DFT results

thermal ALD of iridium on Ir(111) with IrH(PF3)4 as the precursor, followed by O2 and then H2, doses: 10 Pa for 2 s then 100 Pa for 10 s then 100 Pa for 10 s, with 5 s purges
functional: a mean-field microkinetic model on r2SCAN+rVV10//rev-vdW-DF2 (worse than guessing on published processes)
remark: this model missed its lab check; unlimited, CVD-like growth from an endless supply of gas
net per-cycle Ir growth at 300 °C: 0.56 atoms/nm²